Simulation summary

Ta2VC3 [I4/mmm], neutral C vacancy (next to 2 Ta and 4 V), 30-atom cell, from the pure elements | PET-OMAD-S (machine-learned potential) | formation enthalpy -0.2 eV
B2 AlPt(1 1 0) surface, 4.3 Å thick | PBE | mean density of states in a window of roughly ±0.2 eV centred on E_F 0.539 states/eV per atom
E-phase NiSiTi(1 0 0) surface, 6.2 Å thick | PBE | work function φ 4.6 eV
orthorhombic Ge2SSe [Pmn21], neutral S-on-Se antisite (SSe), 32 atoms per supercell, pure elements as reference | LDA (remark: doubtful: it includes the strain energy of another functional's geometry) | formation enthalpy -0.2 eV
cubic GaInPt(1 1 0) surface [F-43m], 4.4 Å thick | revPBE | mean density of states in a window of roughly ±0.2 eV centred on E_F 0.557 states/eV per atom
tetragonal O3PbV, substitutional H impurity at the O site (H(O)) (1-fold site), 1 of 18 replaced | PBEsol | ΔE_sub 3.8 eV
trigonal GeSeSn2Te2(11-20) surface [P3m1], 6.4 Å thick | PBEsol | E_vac − E_CBM 4.2 eV
orthorhombic HfNTi(1 0 0) surface [Pmn21], 7.8 Å thick | PBEsol | γ_surf 2.7 J m-2
tetragonal germanium oxide | PBEsol | lattice parameter along the a axis 4.427 Å | unit cell dimension c 2.885 Å; vs observed: a = 4.396, c = 2.863 Å (tetragonal)
monoclinic Cd4SeTe3 [Cm] | HSE06@PBE | theoretical direct gap E_g,dir 1.044 eV
tetragonal Ga3In5N8 [P-4] | MACE-MPA-0 (machine-learned potential) | bulk modulus 128 GPa
YAlN2 [P3m1], (11-20) surface, 6.9 Å film | PBE | E_vac − E_CBM 1.9 eV